Q: What does r²SCAN+rVV10 give for the reaction C6H9* + H2O → BuCCH + OH* at a full inhibitor layer of 1-hexyne (bound by BuCCH → C6H9* + ½ H2; 6.3 per nm²) on bare ruthenium(0001) (lateral cell area: 1.57 nm²)?
A: The d_TS(H–C) of the bond formed in the reaction is 1.38 Å, the O–H separation at the saddle point for the bond that breaks is 1.22 Å, the smallest of the 5 scissile carbon–ruthenium bond distances at the transition state is 2.03 Å, the longest carbon–ruthenium distance in the transition state among the 5 such bonds broken in the reaction is 2.19 Å, the lower bound on the imaginary frequency along the reaction coordinate at the transition state is 1575 cm^-1 and the zero-point vibrational energy (ZPVE) correction to the transition-state energy vs separated reactants is -0.15 eV.